First-principles data

unmodified nickel (111), ordered monolayer of the sulfonic acid C12H26O3S (R-SO3H → RSO3* + ½ H2, R = dodecyl); optB88-vdW on rev-vdW-DF2 geometries (remark: this kind of calculation missed its lab check); energetically most favorable coverage on a per-molecule basis (out of 3.21, 3.85 and 4.81): 4.81 molecules/nm²
clean NiAl(110) surface, ordered monolayer of the phosphonic acid C6H2F5O3P (R-PO(OH)2 → RPO3H* + ½ H2, R = pentafluorophenyl); r2SCAN+rVV10 on rev-vdW-DF2 geometries (remark: this kind of calculation missed its lab check); energetically most favorable coverage on a per-molecule basis (out of 2.89, 3.46 and 4.33): 4.33 molecules/nm²
clean RuAl(110) surface, ordered monolayer of the phosphonic acid C11H25O4P (R-PO(OH)2 → RPO3H* + ½ H2, R = 11-hydroxyundecyl); rev-vdW-DF2 (remark: this kind of calculation missed its lab check; r2SCAN+rVV10's magnetism here may be an artefact); surface coverage giving the lowest energy per molecule, out of 3.19 and 3.99: 3.19 molecules/nm²
bare anatase TiO2(101), ordered monolayer of the phosphonic acid C7H9O3P (R-PO(OH)2 → RPO3H* + H*, R = benzyl, H* on a surface anion); BEEF-vdW on rev-vdW-DF2 geometries (remark: this kind of calculation missed its lab check; at one density or more, protons moved, so the layer isn't quite the equation's product); energetically most favorable coverage on a per-molecule basis (out of 2.58, 3.45 and 5.17): 3.45 molecules/nm²